Formula; Symmetry; System; Theory; Remark; Isotropic ²⁹Si hyperfine coupling a [MHz]; Axial ²⁹Si hyperfine coupling b (A∥ = a + 2b) [MHz]
4H-SiC; P63mc; P–Ti defect pair (P_Si–Ti_Si), 4H polytype, charge 0, spin 1/2, on the quasi-cubic site of Si and the quasi-cubic site of Si, about C1 symmetry, nucleus: Si with 4 C at 1.85 to 1.91 Å, 3.17 Å from the atom with the most spin; hybrid DFT (HSE06); the isotropic part lacks core polarization; -29.5; -1.18